Ti2NpLiO8 (C2/m)
functional: r²SCAN
m*_DOS (electrons): 30 mₑ
effective density of states for electrons at T = 300 K: 4.1e+21 cm⁻³
splitting between the lowest and second-lowest conduction bands: 0.46 eV
valence-band hole effective mass: 1.7 mₑ
valence-band density-of-states effective mass: 1.8 mₑ
effective density of states in the valence band at 300 K: 6.1e+19 cm⁻³

Sc2Cu2Ge3 (Cmcm)
functional: r²SCAN
orbital-resolved DOS at EF for Sc 3d (eV⁻¹ per Sc atom): 0.51
orbital-resolved DOS at EF for Cu 3d (eV⁻¹ per Cu atom): 0.070
orbital-resolved DOS at EF for Ge 4s (eV⁻¹ per Ge atom): 0.015
orbital-resolved DOS at EF for Ge 4p (eV⁻¹ per Ge atom): 0.16

C12H11N3O4 (P2_1)
functional: r2SCAN+rVV10 shifted to the HSE06 gap
long-wavelength limit of the optical refractive index n∞: 1.82
ion-clamped dielectric constant: 3.30
n at 589 nm: 1.89
Δn(λ → ∞): 0.344
Δn at 589 nm: 0.379
direct-transition absorption onset at α = 1 × 10⁴ cm⁻¹: 2.83 eV

Ni3La2Si (P6_3/mmc)
functional: r²SCAN
average interband ε₂ between 800 and 2500 nm: 44